Simulation summary

We ran GGA-PBEsol on Al6As2PSb3 (space group Cm) and found that its orientationally averaged effective hole mass (harmonic average) is 0.205 m₀.